Compound & System & Functional & Remark & Log10 of the uptake rate on Cu(111) over that on HfO2 (150 °C) \\
\hline
clean Cu(111) compared with amorphous HfO2 with an OH density of 6.7 nm⁻² & initial uptake of tetrakis(tert-butoxo)hafnium after the inhibitor pyridine (100 Pa; a layer with a one-molecule gap in each cell wherever it stays), 10 Pa precursor partial pressure & transition-state theory on rev-vdW-DF2//r2SCAN+rVV10 (no better than guessing on published processes) & this method missed its lab check on sticking probabilities; first steps on ideal surfaces, not a film's selectivity; one patch of a glass that a learned potential made; this approach missed its lab check on selectivity; uptake on Cu(111) is rough & -5.1 \\